## a-InGaZnO4 obtained at a quenching rate of 3 K ps⁻¹, Ga atom (bonded to 4 O; 2.66 Å from the defect) at interstitial H (charge -1; as H on metal; nearest metals Zn at 1.7 Å, Zn at 1.9 Å, In at 2.2 Å, Ga at 2.7 Å and Ga at 3.1 Å)
r2SCAN meta-GGA results
remark: not checked against measurements; a learned potential made the glass; usually not the lowest form at this charge; includes a lasting rearrangement of the glass; without the cell's charged background, about 0.2 eV higher per unit of positive charge; with the core hole its sign may differ
Ga 1s binding energy shift in the initial-state approximation, relative to the Ga mean in the pristine film: 0.21 eV
initial-state ΔBE(Ga 1s) vs. the same atom without the defect: -0.01 eV